Computed values

compound	theory	remark	result
Rb2CaH4(001)/TiO2(100) (P4_2/mnm)	r²SCAN+rVV10	-	work of separation (WoS) 0.323 J/m^2; closest atomic contact across the interface 2.84 Å; interfacial dipole energy -1.28 eV
HfO2(011) (Pbca)/Mg3P2O8(011)	r²SCAN+rVV10	-	work of separation (WoS) 1.63 J/m^2; closest atomic contact across the interface 1.90 Å; interfacial dipole energy -1.06 eV
Pnma PtSi(101) on P6/mmm LaZn5(10-10)	r²SCAN+rVV10	-	work of separation (WoS) 2.93 J/m^2; closest atomic contact across the interface 2.37 Å; interfacial contact potential 1.12 eV
BeO2H2(001)/RuSi(110)	r²SCAN+rVV10	-	work of separation (WoS) 0.551 J/m^2; closest atomic contact across the interface 1.83 Å; interfacial dipole energy -1.43 eV
Au(111)/SrWO4(112)	r²SCAN+rVV10	this method failed a lab check: work of separation	work of separation (WoS) 0.539 J/m^2
AlP(110)/tetragonal BaTiO3(110)	r²SCAN+rVV10	-	work of separation (WoS) 1.74 J/m^2; closest atomic contact across the interface 1.82 Å; interfacial dipole energy 2.43 eV
Rh(110)/CuAlS2(110)	r²SCAN+rVV10	this method failed a lab check: work of separation	work of separation (WoS) 2.49 J/m^2
cubic TaN(100)/Ir(100)	r²SCAN+rVV10	-	work of separation (WoS) 4.97 J/m^2; closest atomic contact across the interface 2.40 Å; interfacial contact potential -2.58 eV
P2/c LuTaO4(11-1) on Pnnm CaBr2(010), fit 2	r²SCAN+rVV10	-	work of separation (WoS) 0.454 J/m^2; closest atomic contact across the interface 2.28 Å; interfacial dipole energy -0.618 eV
InNbO4(010)/AgInS2(101)	r²SCAN+rVV10	-	work of separation (WoS) 0.763 J/m^2; closest atomic contact across the interface 2.09 Å; interfacial dipole energy -0.588 eV
In(110)/Ti9Se2(010)	r²SCAN+rVV10	-	work of separation (WoS) 1.82 J/m^2; closest atomic contact across the interface 2.96 Å; interfacial contact potential 0.142 eV
YSi(010)/La3TaO7(001)	r²SCAN+rVV10	this method failed a lab check: work of separation	work of separation (WoS) 1.81 J/m^2
TiS2(0001)/WSe2(0001)	r²SCAN+rVV10	-	work of separation (WoS) 0.395 J/m^2; closest atomic contact across the interface 3.51 Å; interfacial dipole energy 0.928 eV
Ag2BaS2(0001)/Si(110), coincidence cell 2	r²SCAN+rVV10	-	work of separation (WoS) 1.11 J/m^2; closest atomic contact across the interface 2.23 Å; interfacial dipole energy -0.509 eV
BaO(100)/BaZnF4(010)	r²SCAN+rVV10	-	work of separation (WoS) 0.480 J/m^2; closest atomic contact across the interface 2.54 Å; interfacial dipole energy -0.671 eV
ZrSi2(010)/rhombohedral GeTe(11-20)	r²SCAN+rVV10	this method failed a lab check: work of separation	work of separation (WoS) 2.22 J/m^2
triclinic HfZrO4(001) [baddeleyite (001)]/BaSiF6(10-10)	r²SCAN+rVV10	-	work of separation (WoS) 0.674 J/m^2; closest atomic contact across the interface 2.28 Å; interfacial dipole energy 0.974 eV
P-43m Cu3NbSe4(110) on F-43m CdS(110)	r²SCAN+rVV10	-	work of separation (WoS) 0.696 J/m^2; closest atomic contact across the interface 2.19 Å; interfacial dipole energy -0.154 eV
Pbcn FeAl3Si2(100) on Pm-3m RuAl(100), fit 3	r²SCAN+rVV10	-	work of separation (WoS) 6.17 J/m^2; closest atomic contact across the interface 2.37 Å; interfacial contact potential 0.137 eV
monoclinic Ga2O3(100)/CaSc2O4(100)	r²SCAN+rVV10	-	work of separation (WoS) 1.27 J/m^2; closest atomic contact across the interface 1.95 Å; interfacial dipole energy 1.52 eV
Pt(110)/Mn3Ga(001), coincidence cell 2	r²SCAN+rVV10	-	work of separation (WoS) 5.14 J/m^2; closest atomic contact across the interface 2.56 Å; interfacial contact potential 1.17 eV
Ni3P(110)/NiAl(110)	r²SCAN+rVV10	-	work of separation (WoS) 2.87 J/m^2; closest atomic contact across the interface 2.31 Å; interfacial contact potential -0.0145 eV
RuS2(100)/SiGe(110)	r²SCAN+rVV10	-	work of separation (WoS) 1.89 J/m^2; closest atomic contact across the interface 2.19 Å; interfacial dipole energy -0.348 eV
BP(110)/NdAlO3(10-14)	r²SCAN+rVV10	-	work of separation (WoS) 1.88 J/m^2; closest atomic contact across the interface 1.49 Å; interfacial dipole energy 1.42 eV
SrMg(110)/hexagonal MoS2(0001)	r²SCAN+rVV10	this method failed a lab check: work of separation	work of separation (WoS) 0.912 J/m^2
P4mm BaTiO3(110) on F-43m InSb(110)	r²SCAN+rVV10	-	work of separation (WoS) 0.598 J/m^2; closest atomic contact across the interface 2.14 Å; interfacial dipole energy -0.633 eV
Ta(111)/ZnSe(111)A, coincidence cell 2	r²SCAN+rVV10	this method failed a lab check: work of separation	work of separation (WoS) 2.82 J/m^2
Ti5Si4(001)/BaHfN2(001)	r²SCAN+rVV10	this method failed a lab check: work of separation	work of separation (WoS) 1.77 J/m^2
P63/mmc Re(10-10) on P-4m2 InGaP2(001) [zincblende (100)]	r²SCAN+rVV10	this method failed a lab check: work of separation	work of separation (WoS) 2.98 J/m^2
NaBr(100)/cubic CdS(100)	r²SCAN+rVV10	-	work of separation (WoS) 0.532 J/m^2; closest atomic contact across the interface 2.84 Å; interfacial dipole energy -0.706 eV
hexagonal YSi2(10-11)/K(100)	r²SCAN+rVV10	-	work of separation (WoS) 0.687 J/m^2; closest atomic contact across the interface 3.24 Å; interfacial contact potential 1.91 eV
In(001)/HoRh(100), coincidence cell 4	r²SCAN+rVV10	-	work of separation (WoS) 3.29 J/m^2; closest atomic contact across the interface 2.81 Å; interfacial contact potential -0.0455 eV